Simulation summary

Q: What does r2SCAN give for polar orthorhombic (Pca21) ZrO2 with Co on 3.12% of the cation sites and compensating vacancies on 1.56% of the O sites (stress-free, one quasi-random Zr31CoO63 cell, single domain, axis 1 the long one and 3 along the polarization as counted from fluorite) (remark: not checked against measurements)?
A: The d33 is -1.5 pm/V, the d31 is -3.8 pm/V, the d32 is -3.4 pm/V, the d15 is -4.0 pm/V, the d24 is 8.8 pm/V and the d33,f with in-plane substrate clamping, along c is -3.63 pm/V.

Q: What does scalar-relativistic r²SCAN give for the fluorine–tantalum neutral-atom pair in isolation (lowest electronic state found, the interaction energy over the bare nuclei's repulsion) (remark: not checked against measurements)?
A: The screening function χ at an internuclear separation of 0.5 Å is 0.0503, the screening function χ at an internuclear separation of 0.6 Å is 0.0327 and the screening function χ at an internuclear separation of 0.7 Å is 0.0211.